Relaxed structures from a DFT study of a Si vacancy near the interface of ZrO2/SiO2 on Si(001)

They can include metastable forms and reference structures, such as a clean host or a free molecule. Learned potentials proposed many of the starting structures, and made any amorphous part.

A periodic cell (H4O130Si121Zr33, charge -1, net moment 1 μB), relaxed in r2SCAN:
288
Lattice="10.8885 0 0 0 10.8885 0 1.0815 -0.3679 38.1182" pbc="T T T"
O 2.837 2.712 0.132
O 8.297 8.095 0.194
Si 4.016 3.836 0.301
Si 9.438 9.253 0.293
Si 1.576 1.715 0.424
Si 1.978 7.023 0.403
Si 4.077 9.36 0.433
Si 7.179 6.956 0.51
Si 7.489 1.777 0.585
Si 9.159 3.553 0.618
Si 2.8 0.028 1.623
Si 0.215 8.123 1.564
Si 8.453 -0.002 1.737
Si 5.649 2.754 1.664
Si 3.003 5.435 1.739
Si 8.281 5.362 1.803
Si 5.607 8.17 1.758
Si 0.08 2.737 1.862
Si 4.243 1.353 2.989
Si 9.752 6.767 3.013
Si 1.504 9.508 3.014
Si 1.531 4.129 3.088
Si 4.318 6.776 3.147
Si 7.003 9.547 3.067
Si 9.758 1.272 3.211
Si 6.901 4.079 3.168
Si 5.595 0 4.4
Si 2.898 2.708 4.393
Si 8.371 8.135 4.387
Si 2.882 8.161 4.402
Si 8.317 2.681 4.456
Si 0.176 5.459 4.455
Si 0.226 10.809 4.51
Si 5.619 5.434 4.55
Si 1.576 1.341 5.807
Si 6.947 1.335 5.798
Si 4.222 4.049 5.818
Si 9.694 4.064 5.799
Si 1.532 6.814 5.793
Si 7.026 6.805 5.825
Si 4.251 9.515 5.782
Si 9.703 9.466 5.812
Si 8.323 -0.041 7.127
Si 11.068 2.696 7.147
Si 2.871 5.439 7.142
Si 2.913 -0.018 7.184
Si 5.596 2.691 7.162
Si 8.354 5.421 7.195
Si 11.061 8.125 7.182
Si 5.623 8.159 7.154
Si 9.682 1.32 8.485
Si 1.531 4.081 8.504
Si 6.946 4.052 8.521
Si 4.24 6.785 8.504
Si 1.533 9.49 8.53
Si 6.988 9.51 8.523
Si 4.272 1.336 8.556
Si 9.716 6.782 8.566
Si 8.311 2.664 9.847
Si 11.011 -0.066 9.854
Si 5.654 -0.024 9.899
Si 2.905 2.744 9.863
Si 5.565 5.413 9.872
Si 11.081 5.412 9.902
Si 2.911 8.146 9.902
Si 8.325 8.144 9.904
Si 1.517 1.326 11.105
Si 9.647 4.056 11.173
Si 6.955 6.742 11.211
Si 6.966 1.349 11.289
Si 4.263 4.053 11.308
Si 1.552 6.787 11.277
Si 4.323 9.485 11.259
Si 9.659 9.509 11.311
Si 10.987 2.611 12.434
Si 2.941 0.067 12.454
Si 8.183 5.276 12.535
Si 11.033 8.115 12.63
Si 8.284 -0.016 12.716
Si 5.762 2.824 12.656
Si 2.907 5.449 12.682
Si 5.681 8.098 12.662
Si 1.373 4.011 13.769
Si 1.592 9.584 13.774
Si 4.288 1.38 13.911
Si 9.573 6.708 13.873
Si 9.583 1.486 13.991
Si 4.374 6.723 14.105
Si 6.976 9.476 14.158
Si 10.501 4.924 15.027
Si 2.582 2.534 15.081
Si 0.465 0.242 15.192
Si 8.552 3.417 15.203
Si 3.276 8.696 15.21
Si 5.045 10.402 15.207
O 7.128 4.309 15.29
Si 6.094 5.582 15.467
Si 8.233 7.851 15.47
O 1.55 1.385 15.639
O 7.014 6.851 15.887
H 11.164 5.36 16.27
O 3.024 3.359 16.43
H 5.316 -0.101 16.626
O 8.381 2.509 16.581
O 11.183 10.276 16.602
O 2.48 8.639 16.691
O 5.21 5.296 16.809
O 8.957 8.109 16.952
Si 1.292 9.377 17.53
Si 2.625 3.4 17.988
Si 8.007 2.794 18.117
O 10.037 5.966 18.142
O 6.57 3.535 18.213
O 1.14 4.059 18.202
Si 5.372 4.619 18.245
Si 9.795 7.566 18.232
O 11.239 8.286 18.274
O 2.665 1.901 18.571
O 9.345 3.531 18.713
O 3.88 4.16 18.711
O 2.002 10.257 18.698
Si 10.598 4.587 18.789
O 7.705 1.44 18.932
O 5.915 5.641 19.39
Si 2.076 0.756 19.517
O 9.005 7.845 19.666
O 0.57 1.245 19.915
O 6.691 10.134 20.013
Si 7.595 0.583 20.284
O 10.855 4.866 20.356
O 9.15 0.23 20.636
O 2.956 0.593 20.868
Si 6.399 5.228 20.879
Si 10.446 1.034 21.13
O 7.856 4.59 21.14
Si 9.211 8.051 21.264
Zr 6 8.838 21.318
O 5.33 4.166 21.523
O 7.055 1.306 21.627
O 6.38 6.69 21.604
O 10.401 8.989 21.652
O 3.3 5.772 21.751
O 10.093 2.432 21.944
Zr 9.752 4.496 21.885
O 4.163 8.253 21.992
O 9.339 6.643 22.12
O 7.866 8.636 22.083
O 2.87 3.166 22.201
Si 3.928 4.37 22.262
O 1.569 7.677 22.252
O 11.166 0.318 22.403
Si 3.043 7.187 22.472
O 5.391 10.324 22.605
Zr 3.159 1.042 22.782
O 11.331 4.847 23.234
Zr 0.717 9.237 23.203
Zr 7.61 6.668 23.404
O 2.615 9.973 23.363
Zr 6.612 0.904 23.541
O 4.901 1.968 23.642
O 1.657 1.836 23.852
O 3.895 4.583 23.925
O 6.5 5.033 23.934
Zr 10.473 1.559 24.041
O 8.892 4.903 24.009
O 8.448 2.023 24.052
O 3.367 7.198 24.14
Zr 1.884 3.854 24.242
O 5.914 7.64 24.161
Zr 4.474 9.224 24.206
Zr 10.455 6.045 24.838
O 11.497 7.851 24.788
O 10.661 10.622 24.829
O 8.759 7.487 24.876
O 6.283 10.185 24.923
Zr 7.555 3.641 25.137
Zr 5.057 5.95 25.096
O 3.757 0.324 25.183
O 11.007 3.108 25.343
O 6.615 1.707 25.599
O 1.408 5.485 25.587
Zr 4.562 2.222 25.799
O 2.742 3.047 26.006
O 5.624 4.03 26.062
Zr 2.174 7.327 26.14
O 3.757 8.77 26.131
O 6.73 6.29 26.451
O 3.79 6.033 26.647
O 8.622 9.786 26.615
O 9.797 6.012 26.716
Zr 6.828 -0.201 26.823
Zr 8.319 7.612 26.886
Zr 10.544 10.423 26.907
O 1.5 0.8 26.991
O 8.03 3.762 27.047
O 1.323 9.144 27.007
Zr 3.071 10.481 27.024
O 9.95 1.474 27.138
Zr 0.963 2.751 27.247
O 4.753 0.912 27.458
O 6.492 8.867 27.679
Zr 6.526 4.923 28.026
O 10.007 7.981 28.128
O 1.907 6.875 28.199
O 7.298 1.143 28.299
O 10.42 3.943 28.332
Zr 8.926 2.492 28.549
O 2.27 3.773 28.456
O 4.924 3.69 28.606
Zr 3.388 5.478 28.649
O 8.049 6.205 28.691
Zr 9.985 5.891 28.891
O 5.235 6.413 28.998
O 2.846 9.676 29.011
O 10.641 10.359 29.023
Zr 0.871 8.538 29.134
Zr 5.626 1.878 29.351
O 0.882 1.895 29.518
Zr 5.79 8.357 29.536
O 7.321 3.466 29.559
O 5.435 10.529 29.838
O 3.726 1.518 30.018
O 11.067 6.986 30.278
Zr 2.344 2.974 30.365
O 9.252 1.863 30.461
O 2.874 5.125 30.534
O 7.406 8.229 30.541
Zr 3.612 10.375 30.692
Zr 10.898 0.499 30.766
O 9.564 4.664 30.916
O 4.453 8.501 31.085
O 0.98 9.396 31.052
O 5.854 2.504 31.419
Zr 7.931 3.254 31.581
O 1.959 0.903 31.781
O 1.057 3.694 31.865
Si 7.71 8.421 32.117
O 3.526 3.398 32.233
Si 10.583 4.523 32.153
O 7.07 4.958 32.239
Zr 11.176 7.918 32.34
O 2.424 7.235 32.446
O 9.176 7.875 32.389
O 9.877 0.07 32.467
O 7.446 9.966 32.495
Si 4.843 2.608 32.694
Zr 2.531 5.196 32.657
O 7.82 1.713 32.822
O 11.23 5.847 32.799
O 6.518 7.599 32.942
O 3.185 9.858 32.893
Si 8.404 0.245 33.115
O 4.264 1.127 33.065
Si 2.743 0.503 33.172
O 4.738 5.952 33.16
Zr 4.078 7.985 33.18
O 9.761 3.62 33.264
Si 6.385 5.95 33.28
O 5.444 3.319 34.034
O 11.187 8.745 34.145
O 1.91 0.8 34.485
O 2.418 5.212 34.617
O 8.255 0.064 34.734
O 7.195 5.831 34.687
Si 9.978 3.449 34.924
O 3.403 7.615 35.026
O 11.504 2.896 35.258
O 8.783 2.51 35.436
O 9.244 7.471 35.427
O 3.479 2.543 35.502
O 9.635 4.919 35.486
Si 1.948 1.962 35.629
Si 5.108 2.797 35.563
Si 10.734 8.149 35.573
Si 7.806 1.243 35.749
O 6.193 1.567 35.699
Si 8.478 6.062 35.671
Si 2.42 6.455 35.654
O 11.803 6.987 35.922
O 5.428 3.796 36.81
O 10.785 9.224 36.813
O 1.853 1.257 37.081
O 2.837 5.867 37.106
O 8.149 0.773 37.242
O 7.838 5.992 37.157
H 5.805 9.558 37.334
H 10.717 3.594 37.399
O 4.076 7.856 38.069

A periodic cell (H4O130Si121Zr33, charge +1, net moment 1 μB), relaxed in HSE06:
288
Lattice="10.8885 0 0 0 10.8885 0 1.0815 -0.3679 38.1182" pbc="T T T"
O 3.031 8.188 0
O 2.871 2.642 0.194
Si 4.042 3.772 0.315
O 8.336 8.031 0.266
Si 9.469 9.192 0.307
Si 1.601 1.653 0.43
Si 2.01 6.979 0.389
Si 7.205 6.899 0.528
Si 4.115 9.315 0.472
Si 7.512 1.722 0.591
Si 9.18 3.492 0.655
Si 0.249 8.062 1.577
Si 5.675 2.691 1.687
Si 3.022 5.378 1.737
Si 8.475 10.825 1.744
Si 2.824 10.862 1.654
Si 8.301 5.298 1.836
Si 5.637 8.108 1.789
Si 0.105 2.668 1.882
Si 4.275 1.29 3.015
Si 9.789 6.703 3.029
Si 1.533 9.441 3.036
Si 1.563 4.066 3.095
Si 7.039 9.484 3.087
Si 9.784 1.201 3.223
Si 6.926 4.003 3.197
Si 4.339 6.707 3.158
Si 2.928 2.649 4.408
Si 2.911 8.091 4.423
Si 8.407 8.071 4.404
Si 5.628 10.819 4.423
Si 8.347 2.6 4.478
Si 0.212 5.388 4.471
Si 0.251 10.738 4.527
Si 5.64 5.367 4.565
Si 6.989 1.244 5.832
Si 1.605 1.275 5.816
Si 4.254 3.981 5.839
Si 9.726 3.991 5.808
Si 1.567 6.74 5.819
Si 7.057 6.733 5.833
Si 4.287 9.44 5.802
Si 9.738 9.394 5.836
Si 5.642 2.624 7.17
Si 11.088 2.619 7.158
Si 8.387 5.35 7.201
Si 2.914 5.368 7.173
Si 11.089 8.049 7.203
Si 5.661 8.077 7.173
Si 8.359 10.749 7.178
Si 2.946 10.804 7.19
Si 9.716 1.246 8.516
Si 1.549 4.008 8.507
Si 6.997 3.976 8.536
Si 4.299 6.704 8.539
Si 1.569 9.42 8.531
Si 4.322 1.269 8.55
Si 9.734 6.704 8.589
Si 7.033 9.381 8.579
Si 2.933 2.666 9.838
Si 5.702 -0.095 9.891
Si 8.353 2.604 9.884
Si 5.641 5.326 9.912
Si 11.106 5.344 9.91
Si 2.957 8.085 9.897
Si 11.046 10.737 9.868
Si 8.353 7.999 10.009
Si 1.584 1.239 11.085
Si 9.722 3.963 11.216
Si 4.364 9.438 11.241
Si 7.025 1.25 11.304
Si 4.275 3.989 11.281
Si 1.572 6.741 11.252
Si 9.692 9.432 11.341
Si 6.984 6.568 11.393
Si 11.095 2.513 12.427
Si 2.983 -0.01 12.454
Si 5.581 2.555 12.586
Si 2.901 5.374 12.624
Si 11.111 8.081 12.646
Si 5.706 8.088 12.671
Si 8.335 -0.092 12.758
Si 8.447 5.229 12.75
Si 1.473 3.929 13.752
Si 1.613 9.581 13.79
Si 4.264 1.248 13.999
Si 9.754 1.34 13.986
O 7.93 4.154 13.96
Si 9.779 6.709 14.019
Si 4.102 6.939 13.984
Si 7.003 9.405 14.192
Si 8.909 3.29 15.011
Si 2.623 2.489 15.146
Si 10.738 4.884 15.102
Si 0.527 0.193 15.223
Si 3.219 8.797 15.29
Si 5.105 10.337 15.293
Si 8.26 7.78 15.488
Si 5.534 6.202 15.606
O 1.574 1.358 15.681
O 7.042 6.652 15.74
O 8.096 2.764 16.331
H 0.557 5.262 16.329
O 3.032 3.348 16.469
O 11.168 10.248 16.611
H 5.393 -0.147 16.698
O 2.457 8.658 16.753
O 4.987 5.591 16.945
O 8.842 8.05 16.996
Si 1.25 9.385 17.604
Si 7.859 2.895 17.945
Si 2.574 3.382 18.03
O 6.442 3.691 17.995
O 10.039 5.957 18.058
O 1.078 4.009 18.189
Si 5.261 4.725 18.311
Si 9.749 7.533 18.264
O 11.177 8.281 18.267
O 9.256 3.543 18.475
O 2.656 1.887 18.591
O 3.795 4.204 18.737
Si 10.517 4.556 18.739
O 7.521 1.572 18.807
O 1.94 10.278 18.751
O 5.873 5.683 19.437
Si 2.05 0.779 19.588
O 8.968 7.8 19.674
O 11.45 1.303 19.961
O 6.64 10.214 19.96
Si 7.511 0.696 20.195
O 10.702 4.81 20.299
O 9.092 0.387 20.452
O 2.937 0.629 20.914
Si 6.38 5.294 20.94
Si 10.362 1.107 21.119
O 7.825 4.631 21.131
Si 9.193 8.077 21.272
Zr 5.998 8.935 21.325
O 7.014 1.367 21.577
O 5.301 4.237 21.551
O 6.384 6.768 21.616
O 10.404 9.006 21.585
O 3.287 5.844 21.75
O 10.034 2.499 21.936
Zr 9.702 4.543 21.93
O 4.177 8.318 21.962
O 9.305 6.685 22.141
O 7.863 8.706 22.061
O 2.859 3.234 22.234
O 1.581 7.767 22.218
Si 3.899 4.449 22.294
O 10.97 0.335 22.409
Si 3.047 7.27 22.459
O 5.401 10.378 22.61
Zr 3.143 1.109 22.836
O 11.285 4.886 23.234
Zr 0.696 9.288 23.176
O 2.581 10.036 23.343
Zr 7.582 6.751 23.443
Zr 6.593 0.982 23.528
O 4.885 2.023 23.642
O 1.583 1.884 23.778
O 3.852 4.674 23.941
O 6.478 5.118 23.93
O 8.409 2.091 24.035
O 8.858 4.966 24.019
Zr 10.427 1.602 24.051
O 3.365 7.289 24.122
Zr 1.848 3.898 24.249
O 5.898 7.713 24.183
Zr 4.455 9.296 24.211
O 11.481 7.903 24.745
O 10.652 -0.204 24.837
Zr 10.433 6.105 24.837
O 8.749 7.538 24.891
O 6.254 10.275 24.921
Zr 7.508 3.705 25.14
Zr 5.04 6.013 25.104
O 3.719 0.39 25.151
O 11.006 3.138 25.344
O 6.588 1.776 25.576
O 1.389 5.553 25.553
Zr 4.551 2.259 25.807
O 2.719 3.073 25.968
O 5.592 4.087 26.04
Zr 2.156 7.385 26.12
O 3.726 8.843 26.111
O 6.725 6.324 26.447
O 3.763 6.104 26.628
O 8.618 9.826 26.619
O 9.795 6.062 26.71
Zr 6.824 -0.173 26.821
Zr 8.313 7.649 26.902
Zr 10.537 10.478 26.903
O 1.487 0.841 26.982
O 7.997 3.804 27.033
O 1.298 9.182 26.994
Zr 3.043 10.527 27.025
O 9.946 1.518 27.144
Zr 0.948 2.782 27.251
O 4.731 0.942 27.43
O 6.504 8.902 27.672
Zr 6.516 4.965 28.023
O 9.985 7.997 28.142
O 1.91 6.93 28.176
O 7.272 1.192 28.267
O 10.4 3.973 28.321
O 2.266 3.812 28.431
Zr 8.901 2.533 28.532
O 4.932 3.714 28.585
Zr 3.368 5.524 28.627
O 8.041 6.231 28.679
Zr 9.973 5.92 28.881
O 5.217 6.446 28.968
O 2.814 9.739 29
O 10.646 10.387 29
Zr 0.848 8.564 29.119
Zr 5.621 1.92 29.338
O 0.901 1.929 29.513
Zr 5.792 8.386 29.526
O 7.314 3.496 29.554
O 5.422 10.543 29.795
O 3.739 1.552 30.012
Zr 2.358 3.006 30.34
O 11.066 6.995 30.251
O 9.249 1.881 30.417
O 2.884 5.144 30.504
O 7.392 8.255 30.536
Zr 10.901 0.523 30.737
Zr 3.626 10.404 30.667
O 9.569 4.654 30.941
O 0.936 9.401 31.031
O 4.457 8.532 31.058
O 5.87 2.511 31.411
Zr 7.938 3.269 31.565
O 1.963 0.899 31.759
O 1.09 3.719 31.844
Si 7.725 8.446 32.104
O 3.551 3.433 32.202
Si 10.609 4.522 32.158
O 7.092 4.951 32.27
Zr 11.177 7.921 32.319
O 9.896 0.109 32.436
O 2.442 7.248 32.427
O 9.191 7.9 32.359
O 7.472 9.99 32.483
Zr 2.548 5.217 32.627
Si 4.848 2.623 32.678
O 7.854 1.741 32.81
O 11.256 5.859 32.775
O 6.547 7.616 32.938
O 3.206 9.872 32.864
O 4.255 1.15 33.043
Si 8.431 0.27 33.093
Si 2.747 0.508 33.148
O 4.765 5.984 33.146
Zr 4.085 7.997 33.151
O 9.831 3.615 33.291
Si 6.409 5.971 33.284
O 5.436 3.306 34.039
O 11.187 8.714 34.142
O 1.927 0.799 34.474
O 2.451 5.224 34.584
O 8.295 0.073 34.714
O 7.21 5.851 34.701
Si 10.022 3.437 34.942
O 3.433 7.627 35.005
O 11.54 2.883 35.315
O 3.508 2.504 35.542
O 8.835 2.492 35.46
O 9.648 4.896 35.515
O 9.272 7.445 35.464
Si 1.976 1.931 35.641
Si 5.132 2.765 35.561
Si 2.463 6.459 35.623
Si 10.763 8.119 35.571
Si 7.847 1.233 35.741
O 6.236 1.557 35.691
Si 8.496 6.042 35.682
O 11.849 6.979 35.926
O 5.448 3.735 36.84
O 10.805 9.172 36.84
O 1.893 1.204 37.092
O 2.885 5.864 37.08
O 8.17 0.755 37.244
O 7.863 5.962 37.178
H 10.741 3.551 37.446
H 5.854 9.524 37.388

A periodic cell (H4O130Si121Zr33), relaxed in HSE06:
288
Lattice="10.8885 0 0 0 10.8885 0 1.0815 -0.3679 38.1182" pbc="T T T"
O 2.847 2.714 0.174
O 8.307 8.101 0.233
Si 4.026 3.835 0.301
Si 9.451 9.252 0.287
Si 1.588 1.714 0.43
Si 1.993 7.037 0.387
Si 4.088 9.377 0.442
Si 7.188 6.96 0.512
Si 7.5 1.783 0.588
Si 9.162 3.557 0.635
Si 2.812 0.039 1.636
Si 0.229 8.129 1.559
Si 8.468 0.002 1.732
Si 5.662 2.765 1.67
Si 3.016 5.447 1.728
Si 8.286 5.367 1.814
Si 5.616 8.178 1.759
Si 0.089 2.743 1.865
Si 4.258 1.368 2.988
Si 9.763 6.776 3.003
Si 1.511 9.517 3.014
Si 1.544 4.145 3.076
Si 4.324 6.788 3.143
Si 7.015 9.557 3.059
Si 9.767 1.281 3.208
Si 6.907 4.088 3.18
Si 5.61 0.015 4.39
Si 2.911 2.727 4.38
Si 0.189 5.474 4.442
Si 8.382 8.144 4.374
Si 2.892 8.175 4.397
Si 8.331 2.69 4.457
Si 0.236 10.821 4.508
Si 5.622 5.453 4.553
Si 6.958 1.343 5.796
Si 1.594 1.36 5.792
Si 4.222 4.068 5.814
Si 9.715 4.081 5.786
Si 1.533 6.834 5.784
Si 7.037 6.824 5.82
Si 4.262 9.54 5.767
Si 9.71 9.473 5.796
Si 8.337 -0.041 7.116
Si 0.205 2.715 7.13
Si 5.604 2.71 7.144
Si 2.864 5.459 7.133
Si 5.632 8.191 7.137
Si 2.927 0.006 7.173
Si 8.377 5.439 7.179
Si 11.07 8.153 7.174
Si 9.72 1.318 8.442
Si 4.281 1.368 8.545
Si 1.534 4.102 8.511
Si 6.971 4.062 8.489
Si 4.23 6.827 8.464
Si 1.54 9.524 8.518
Si 6.995 9.528 8.525
Si 9.727 6.808 8.557
Si 8.344 2.642 9.786
Si 5.579 5.457 9.785
Si 5.657 0.01 9.888
Si 11.036 -0.027 9.858
Si 2.92 2.769 9.867
Si 11.083 5.448 9.906
Si 2.907 8.177 9.881
Si 8.344 8.166 9.908
Si 1.525 1.378 11.131
Si 9.645 4.03 11.126
Si 4.303 4.138 11.242
Si 6.911 6.77 11.176
Si 4.314 9.525 11.228
Si 7.035 1.342 11.267
Si 1.568 6.814 11.277
Si 9.669 9.55 11.304
Si 8.059 5.167 12.426
Si 2.982 0.121 12.45
Si 11.003 2.688 12.464
Si 5.898 2.961 12.525
Si 5.651 8.137 12.625
Si 10.998 8.116 12.603
Si 3 5.521 12.66
Si 8.299 -0.024 12.768
Si 1.495 4.081 13.726
Si 9.472 6.659 13.831
Si 1.584 9.611 13.751
Si 4.406 1.464 13.892
Si 9.595 1.538 14.001
Si 4.432 6.798 14.143
Si 6.95 9.402 14.172
Si 2.659 2.566 15.037
Si 10.854 5.24 15.039
Si 0.478 0.297 15.148
O 7.243 4.396 15.228
Si 3.259 8.771 15.221
Si 5.072 10.445 15.193
Si 8.497 3.289 15.354
O 1.631 1.392 15.519
Si 6.363 5.805 15.473
Si 8.017 7.606 15.467
O 9.825 4.155 15.757
H 0.709 6.011 16.064
O 3.071 3.351 16.402
H 5.37 -0.059 16.604
O 8.09 2.32 16.594
O 11.151 10.372 16.557
O 2.436 8.732 16.679
O 5.534 5.618 16.872
O 8.714 7.864 16.972
Si 1.219 9.451 17.509
Si 2.639 3.451 17.954
Si 7.885 2.75 18.141
O 1.117 4.042 18.101
O 10.086 5.929 18.092
O 11.101 8.347 18.136
O 6.5 3.579 18.186
Si 5.413 4.761 18.232
Si 9.724 7.498 18.209
O 2.709 1.989 18.627
O 9.28 3.483 18.573
O 3.872 4.346 18.552
Si 10.556 4.508 18.715
O 1.909 10.341 18.677
O 7.549 1.474 19.035
Si 2.072 0.822 19.537
O 5.935 5.672 19.459
O 9.016 7.768 19.677
O 0.584 1.332 19.958
O 6.7 10.088 20.061
Si 7.585 0.544 20.341
O 10.777 4.718 20.294
O 9.174 0.25 20.556
O 2.95 0.604 20.875
Si 6.404 5.213 20.94
Si 10.436 1.048 21.141
O 7.852 4.556 21.168
Si 9.221 8.004 21.278
Zr 6.013 8.811 21.384
O 5.315 4.157 21.546
O 7.107 1.219 21.72
O 6.39 6.667 21.668
O 10.405 8.949 21.658
O 3.291 5.766 21.778
Zr 9.754 4.483 21.901
O 10.058 2.417 21.985
O 4.171 8.238 21.981
O 9.343 6.6 22.134
O 7.887 8.589 22.101
O 2.875 3.164 22.238
Si 3.922 4.372 22.299
O 1.583 7.688 22.258
O 11.118 0.295 22.408
Si 3.051 7.19 22.486
O 5.421 10.279 22.666
Zr 3.147 1.04 22.801
O 11.31 4.814 23.25
Zr 0.721 9.23 23.206
Zr 7.615 6.657 23.448
O 2.619 9.973 23.362
Zr 6.606 0.871 23.615
O 4.888 1.925 23.665
O 1.637 1.827 23.83
O 3.884 4.588 23.952
O 8.884 4.899 24.042
O 6.499 5.032 23.959
Zr 10.463 1.551 24.053
O 8.441 2.01 24.109
O 3.376 7.212 24.151
O 5.913 7.632 24.185
Zr 4.465 9.218 24.246
Zr 1.876 3.837 24.266
O 11.5 7.842 24.78
O 10.661 10.626 24.84
Zr 10.455 6.039 24.851
O 8.767 7.472 24.901
O 6.26 10.176 24.991
Zr 5.06 5.94 25.116
O 3.739 0.308 25.211
Zr 7.538 3.632 25.155
O 11.026 3.076 25.36
O 6.594 1.701 25.622
O 1.405 5.486 25.575
Zr 4.553 2.197 25.816
O 2.735 3.026 26.006
O 5.613 4.019 26.07
Zr 2.169 7.321 26.146
O 3.733 8.768 26.151
O 6.732 6.277 26.463
O 3.78 6.034 26.648
O 8.629 9.778 26.643
O 9.811 6.009 26.725
Zr 6.835 -0.226 26.872
Zr 8.328 7.594 26.906
Zr 10.549 10.432 26.914
O 1.496 0.789 27.004
O 1.307 9.134 27.016
Zr 3.054 10.471 27.046
O 8.015 3.756 27.054
O 9.958 1.47 27.169
Zr 0.962 2.732 27.268
O 4.736 0.91 27.471
O 6.517 8.844 27.703
Zr 6.526 4.919 28.031
O 1.922 6.88 28.198
O 9.999 7.949 28.151
O 7.285 1.147 28.309
O 10.415 3.929 28.338
Zr 8.915 2.493 28.549
O 2.272 3.767 28.459
O 4.934 3.685 28.616
Zr 3.385 5.472 28.647
O 8.053 6.186 28.688
Zr 9.984 5.876 28.893
O 5.229 6.403 28.993
O 2.818 9.689 29.029
O 10.647 10.343 29.015
Zr 0.856 8.524 29.133
Zr 5.622 1.887 29.351
O 0.907 1.882 29.53
Zr 5.799 8.337 29.546
O 7.321 3.459 29.566
O 5.427 10.501 29.811
O 3.745 1.516 30.039
O 11.072 6.96 30.268
O 9.26 1.856 30.44
Zr 2.358 2.967 30.363
O 2.887 5.108 30.526
O 7.404 8.227 30.55
Zr 3.633 10.369 30.683
Zr 10.902 0.486 30.752
O 9.57 4.636 30.936
O 0.934 9.37 31.047
O 4.461 8.496 31.078
O 5.866 2.493 31.421
Zr 7.937 3.246 31.573
O 1.964 0.871 31.774
O 1.082 3.689 31.855
Si 7.728 8.419 32.12
O 3.539 3.4 32.225
Si 10.603 4.5 32.157
O 7.09 4.935 32.266
Zr 11.178 7.892 32.327
O 2.439 7.221 32.437
O 9.191 7.867 32.378
O 9.893 0.087 32.455
O 7.474 9.962 32.503
Zr 2.542 5.191 32.642
Si 4.846 2.601 32.688
O 7.843 1.715 32.813
O 11.254 5.831 32.785
O 6.54 7.593 32.944
O 3.212 9.85 32.879
Si 8.427 0.25 33.109
O 4.262 1.126 33.06
Si 2.752 0.487 33.163
O 4.761 5.958 33.155
Zr 4.087 7.972 33.159
O 9.807 3.604 33.285
Si 6.405 5.947 33.285
O 5.44 3.302 34.036
O 11.192 8.716 34.133
O 1.929 0.79 34.484
O 2.441 5.223 34.599
O 8.279 0.071 34.731
O 7.211 5.835 34.697
Si 10.008 3.438 34.937
O 3.427 7.624 35.009
O 11.528 2.882 35.293
O 9.269 7.454 35.445
O 3.498 2.518 35.526
O 8.815 2.501 35.452
O 9.645 4.903 35.504
Si 1.968 1.939 35.635
Si 5.121 2.78 35.562
Si 2.451 6.464 35.632
Si 10.757 8.135 35.565
Si 7.83 1.242 35.748
O 6.219 1.566 35.701
Si 8.495 6.051 35.676
O 11.837 6.992 35.926
O 5.436 3.774 36.818
O 10.796 9.207 36.812
O 1.88 1.235 37.092
O 2.872 5.888 37.093
O 7.858 5.993 37.167
O 8.158 0.783 37.251
H 10.72 3.609 37.421
H 5.817 9.582 37.351
O 4.082 7.882 38.088
